* hexagonal BaSrO2 (barium strontium oxide) (P-6m2, #187): r²SCAN magnetic moment 0.00 μB/atom
* Ti2NbAs3 (P63/mmc): r²SCAN magnetic moment 0.00 μB/atom
* cubic perovskite CrLaO3: r2SCAN+U magnetic moment 0.00 μB/atom
* tetragonal BaMn4P2Si (P4/mmm, #123): r²SCAN magnetic moment 0.00 μB/atom
* orthorhombic intermetallic MgRhIn2 (Cmcm, #63): r²SCAN magnetic moment 0.00 μB/atom
* orthorhombic intermetallic MnCuAu (Pnma, #62): r²SCAN magnetic moment 1.36 μB/atom
* monoclinic Na3BaNbO5 (sodium barium niobium oxide) (C2/m, #12): r2SCAN+rVV10 magnetic moment 0.00 μB/atom
* monoclinic Ba2NdFeO5 (barium neodymium iron oxide) (P21/c, #14): r2SCAN+U (remark: 4f moments left out) magnetic moment 0.00 μB/atom
* V3C2 (Fddd): r²SCAN magnetic moment 0.00 μB/atom
* hexagonal GeI2 (P63mc, #186): r2SCAN+rVV10 magnetic moment 0.00 μB/atom
* tetragonal LiIrGe4 (lithium iridium germanide) (I4/mcm, #140): r²SCAN magnetic moment 0.00 μB/atom
* tetragonal intermetallic Fe3Ir2 (P4/m, #83): r²SCAN magnetic moment 2.29 μB/atom
* orthorhombic intermetallic K2SnBi (Pbcm, #57): r2SCAN+rVV10 magnetic moment 0.00 μB/atom
* tetragonal PbMnO4 (lead manganese oxide) (I41md, #109): r2SCAN+U magnetic moment 0.00 μB/atom
* triclinic Li5O30Te7V3 (P1, #1): r2SCAN+U (remark: the magnetic order is undecided) magnetic moment 0.04 μB/atom
* orthorhombic CaO2 (calcium oxide) (Pna21, #33): r²SCAN magnetic moment 0.00 μB/atom
* orthorhombic As2Pd2Se3 (Pmn21, #31): r²SCAN magnetic moment 0.00 μB/atom
* monoclinic CsCuVF6 (cesium copper vanadium fluoride) (C2/c, #15): r2SCAN+U magnetic moment 0.00 μB/atom
* monoclinic MgMn3CrO8 (magnesium manganese chromium oxide) (Cm, #8): r2SCAN+U (remark: the magnetic order is undecided) magnetic moment 0.00 μB/atom
* monoclinic BaAg2TiSe4 (barium silver titanium selenide) (P2/c, #13): r²SCAN magnetic moment 0.00 μB/atom
* orthorhombic KNi4Se2 (potassium nickel selenide) (Cmmm, #65): r2SCAN+rVV10 (remark: the magnetic order is undecided) magnetic moment 0.39 μB/atom
* monoclinic intermetallic Pt2Al (C2/m, #12): PBE magnetic moment 0.00 μB/atom
* cubic Li2NiH6 (lithium nickel hydride) (Fm-3m, #225): r²SCAN magnetic moment 0.00 μB/atom
* tetragonal Cl4I2Mn (I-4, #82): r2SCAN+U magnetic moment 0.00 μB/atom
* ellisite (AsS3Tl3): r²SCAN magnetic moment 0.00 μB/atom
* monoclinic F8GeTh (Pm, #6): r2SCAN+rVV10 magnetic moment 0.00 μB/atom
* monoclinic intermetallic Co5ZnAl4 (C2/m, #12): r²SCAN magnetic moment 0.00 μB/atom
* triclinic Br4NbSe4Si (P-1, #2): r2SCAN+D4 magnetic moment 0.00 μB/atom
* Sr7Co2O11 (I4/mmm): r²SCAN (remark: the magnetic order is undecided) magnetic moment 0.24 μB/atom
* tetragonal Cs2PbHgTe4 (cesium lead mercury telluride) (I-42m, #121): r2SCAN+rVV10 magnetic moment 0.00 μB/atom
* K2AgMgF6 (P4/mmm): r²SCAN magnetic moment 0.00 μB/atom
* orthorhombic K2CoMnS4 (potassium cobalt manganese sulfide) (C222, #21): r²SCAN magnetic moment 0.00 μB/atom